Computed values

With r2SCAN, we obtain for cubic sodium bromide (space group Fm-3m, No. 225) (using the NaCl cell parameters) a calculated band gap of 5.74 eV. Experimentally, unstrained NaBr (rock-salt, Fm-3m) has a band gap of 7.5 eV (approximate). Calculations on monoclinic Lu<sub>2</sub>TaNbO<sub>8</sub> (space group P2, No. 3) with MACE-MPA-0+D3(BJ) (machine-learned potential) yield a volume of 11.8 Å³ per atom. With MACE-MPA-0 (machine-learned potential), we obtain for monoclinic GeSi<sub>2</sub>N<sub>4</sub> (space group Cc, No. 9) (uniaxially strained by -3% along [001], zero transverse strain) an energy relative to the unstrained cell of 14.40 meV/atom and a uniaxial stress, positive in tension of -15.21 GPa. With PBE, we obtain for trigonal CdZn<sub>5</sub>O<sub>6</sub> (space group P3m1, No. 156) (remark: doubtful: the gap is so narrow that the bands may be inverted) a hole mass (harmonic mean over directions) of 0.308 m_e.